Relaxed structures from a DFT study of Ruddlesden-Popper Sr4Ti3O10 with 1 La for Sr and 1 Sc for Ti in 2 formula units; lowest arrangement found, stress-free

They can include metastable forms, forms that only their symmetry keeps from distorting, and reference structures, such as a clean host or a free molecule. Many lattices were held, and may come from another functional. Learned potentials proposed many of the starting structures, and made any amorphous part.

A crystal, started in the Ruddlesden–Popper n = 3 structure (1 La, 20 O, 1 Sc, 7 Sr and 5 Ti atoms), loosely relaxed in PBEsol with the lattice free:
34
Lattice="3.8914 3.8998 -0.0103 3.905 -3.9133 0.0006 -1.9283 -1.9301 -14.127" pbc="T T T"
O 1.683 -3.858 -14.052
Ti 1.89 -1.965 -14.111
Ti 5.794 -1.976 -14.099
O 3.894 -2.142 -13.979
O 1.848 -1.818 -12.164
Sr 3.838 -0.017 -12.158
O 2.04 1.939 -12.163
Sr 3.846 -3.928 -12.146
O 1.947 -3.867 -10.276
O 3.884 -1.903 -10.29
Ti 1.903 -1.952 -10.172
Ti 5.807 -1.959 -10.171
O 1.913 0.041 -10.155
O -0.015 -1.936 -10.13
Sr 3.86 -3.876 -8.43
Sr 3.873 -0.005 -8.434
O 2.01 -1.969 -8.248
O 5.767 -1.847 -8.248
O 0.064 -0.06 -6.03
O 3.765 0.064 -5.931
Sr 1.926 -1.884 -5.773
Sr 5.859 -1.923 -5.778
Sc 3.885 -3.895 -3.982
O 4.172 -1.873 -3.954
Ti 3.872 0.01 -4.009
O 5.76 0.349 -3.952
O 3.585 1.899 -3.815
O 1.986 -0.335 -3.705
La 1.911 -2.025 -1.953
Sr 5.796 -1.965 -1.954
O 3.712 -3.766 -1.862
O 4.025 -0.028 -1.892
O 1.925 0.234 -0.09
O 4.139 1.979 -0.092

A crystal, started in the Ruddlesden–Popper n = 3 structure (1 La, 20 O, 1 Sc, 7 Sr and 5 Ti atoms), relaxed in PBEsol with the lattice free:
34
Lattice="3.8965 3.9038 0.0097 3.9139 -3.9212 0.0018 -1.9689 -1.9662 -14.0946" pbc="T T T"
O 2.249 -3.877 -13.928
O 3.83 -1.611 -13.831
La 3.95 0.081 -12.152
O 1.747 -1.924 -12.059
Sr 0.03 0.035 -12.133
O 2.13 1.75 -12.021
O 1.885 -3.95 -10.264
O 3.9 -2.005 -10.284
Ti 1.977 -1.93 -10.121
Ti 1.98 1.968 -10.1
O -0.004 -1.948 -9.998
O 2.002 -0.036 -10.044
Sr 3.912 -3.883 -8.361
Sr 3.946 -0.034 -8.356
O 2.059 -2.102 -8.179
O 5.729 -1.926 -8.162
O 0.11 -0.08 -5.922
O 3.827 0.06 -5.908
Sr 1.933 -1.969 -5.715
Sr 1.954 1.893 -5.705
O 3.891 -1.969 -4.026
Ti 3.895 -0.054 -3.993
O 5.859 -0.055 -4.043
Ti -0.024 -0.045 -3.965
O 3.93 1.928 -3.866
O 1.971 0.001 -3.844
O 3.806 -3.826 -2.049
Sr 1.941 -2.009 -1.992
O 4.059 -0.104 -1.955
Sr 1.92 1.901 -1.987
O 2.017 -0.408 -0.058
O 3.557 1.865 -0.064
Sc 0.004 -0.006 -0.013
Ti 3.912 -0.007 -0.048

A crystal, started in the Ruddlesden–Popper n = 3 structure (1 La, 20 O, 1 Sc, 7 Sr and 5 Ti atoms), relaxed in r2SCAN+rVV10 with the lattice free:
34
Lattice="3.9004 3.9068 0.0061 3.9126 -3.919 0.0002 -1.9616 -1.9639 -14.1658" pbc="T T T"
O 2.279 -3.87 -14.066
O 3.843 -1.6 -13.949
Sr 3.928 -3.9 -12.194
La 3.922 0.056 -12.216
O 1.81 -1.958 -12.123
O 2.102 1.826 -12.086
O 1.876 -3.944 -10.272
O 3.91 -2.023 -10.302
Ti 1.964 -1.943 -10.176
O 2.033 -0.032 -10.154
Ti 1.967 1.964 -10.158
O 0.005 -1.929 -10.09
Sr 3.915 -3.897 -8.402
Sr 3.928 -0.026 -8.395
O 2.038 -2.045 -8.225
O 5.782 -1.954 -8.211
O 0.067 -0.051 -5.948
O 3.86 0.022 -5.934
Sr 1.953 -1.969 -5.746
Sr 1.958 1.915 -5.738
O 3.893 -1.968 -4.006
Ti -0.005 -0.031 -3.979
Ti 3.911 -0.037 -4.009
O 5.86 -0.05 -4.028
O 1.97 0.004 -3.895
O 3.935 1.929 -3.923
O 3.834 -3.878 -2.063
Sr 1.954 -1.995 -2.004
O 4.015 -0.059 -1.968
Sr 1.942 1.917 -1.998
Ti 3.913 -0.01 -0.052
O 2.023 -0.406 -0.023
Sc 0.005 -0.006 -0.017
O 3.571 1.869 -0.015

A crystal, started in the Ruddlesden–Popper n = 3 structure (1 La, 20 O, 1 Sc, 7 Sr and 5 Ti atoms), relaxed in LDA with the lattice free:
34
Lattice="3.8562 3.8635 0.0101 3.8753 -3.8826 0.0013 -1.9487 -1.9475 -13.9747" pbc="T T T"
O 2.247 -3.842 -13.822
O 3.794 -1.586 -13.727
O 1.748 -1.904 -11.962
Sr 0.025 0.027 -12.025
La 3.896 0.061 -12.038
O 2.102 1.75 -11.92
O 1.869 -3.902 -10.168
O 3.868 -1.986 -10.19
Ti 1.948 -1.922 -10.032
O 1.992 -0.03 -9.969
Ti 1.949 1.94 -10.012
O 0.003 -1.921 -9.921
Sr 3.871 -3.852 -8.289
Sr 3.898 -0.037 -8.279
O 2.041 -2.069 -8.104
O 5.683 -1.909 -8.087
O 0.098 -0.082 -5.879
O 3.788 0.051 -5.863
Sr 1.919 -1.948 -5.666
Sr 1.938 1.879 -5.656
O 3.847 -1.957 -3.988
O 5.796 -0.062 -4.004
Ti 3.862 -0.047 -3.953
Ti -0.014 -0.036 -3.933
O 1.944 -0.002 -3.816
O 3.888 1.902 -3.837
O 3.766 -3.798 -2.031
Sr 1.925 -1.989 -1.979
Sr 1.904 1.887 -1.972
O 4.007 -0.101 -1.944
O 1.997 -0.422 -0.051
O 3.508 1.846 -0.056
Sc 0.005 -0.007 -0.016
Ti 3.871 -0.012 -0.044
